crystal; symmetry; expt.; theory; remark; result
MgNiIr; Imma; -; the RPA on formation and cohesion (on r2SCAN's orbitals); -; "RPA energy of formation ΔE_f -0.26 eV per atom; atomisation energy per atom within the random phase approximation (RPA) 4.55 eV per atom"
CsNi₂B₂; Cmcm; -; the RPA on formation and cohesion (on r2SCAN's orbitals); -; RPA energy of formation ΔE_f -0.09 eV per atom
WAs₂; C2/m; -; the RPA on formation and cohesion (on r2SCAN's orbitals); from grey As; RPA energy of formation ΔE_f -0.12 eV per atom
Ti7N8; Fm-3m; -; the RPA on formation and cohesion (on r2SCAN's orbitals); from hcp Ti; RPA energy of formation ΔE_f -1.62 eV per atom
ε-TaN; P6̄2m; "cohesive energy 7.8 eV per atom (hexagonal, atomization enthalpy at 298 K, thermochemical cycle); TaN (phase not stated): formation enthalpy -58.2 kcal/mol (298 K)"; the RPA on formation and cohesion (on r2SCAN's orbitals); -; "RPA energy of formation ΔE_f -1.25 eV per atom; atomisation energy per atom within the random phase approximation (RPA) 7.67 eV per atom"
TbCrSi; P4/nmm; -; the RPA on formation and cohesion (on r2SCAN's orbitals); -; RPA energy of formation ΔE_f -0.49 eV per atom
AgNbO3; R-3; -; the RPA on formation and cohesion (on r2SCAN's orbitals); -; "RPA energy of formation ΔE_f -1.99 eV per atom; atomisation energy per atom within the random phase approximation (RPA) 5.40 eV per atom"
HfZrC; F4̄3m; -; the RPA on formation and cohesion (on r2SCAN's orbitals); from hcp Zr; RPA energy of formation ΔE_f -0.73 eV per atom
LaBiO₄; P2₁/c; -; the RPA on formation and cohesion (on r2SCAN's orbitals); -; RPA energy of formation ΔE_f -2.14 eV per atom
Rb₂BaAu₄; Immm; -; the RPA on formation and cohesion (on r2SCAN's orbitals); -; RPA energy of formation ΔE_f -0.41 eV per atom
Cs₂Pt₂In; Immm; -; the RPA on formation and cohesion (on r2SCAN's orbitals); -; RPA energy of formation ΔE_f -0.21 eV per atom
Ca2MgCdAs2Te; R3m; -; the RPA on formation and cohesion (on r2SCAN's orbitals); -; "RPA energy of formation ΔE_f -1.17 eV per atom; atomisation energy per atom within the random phase approximation (RPA) 3.08 eV per atom"
CaHf2ZrN4; P63/mmc; -; the RPA on formation and cohesion (on r2SCAN's orbitals); from hcp Zr; RPA energy of formation ΔE_f -1.79 eV per atom
W₂ReRh₃; P2/c; -; the RPA on formation and cohesion (on r2SCAN's orbitals); -; "RPA energy of formation ΔE_f -0.17 eV per atom; atomisation energy per atom within the random phase approximation (RPA) 7.12 eV per atom"